First-principles data

Q: What does r²SCAN give for tungsten migration along a Σ5 [001](210) symmetric tilt grain boundary of bcc-Mo (remark: this method missed its lab check; may depend on the cell's width)?
A: The energy change on segregation from the lowest-energy site in bulk Mo (negative if energetically favourable) is -0.01 eV.

Q: What does RPBE give for Sn diffusion along the coincidence-site-lattice interface between Mo(110) and Ti-terminated TiN(111) (commensurate 14:13 interface supercell, rotated 0.8°, TiN strained 0.2%/-2.7%) (remark: the same calculation in r2SCAN missed its lab check; an idealized interface)?
A: The energy change on segregation from the lowest-energy site in bulk Mo (negative if energetically favourable) is -0.70 eV.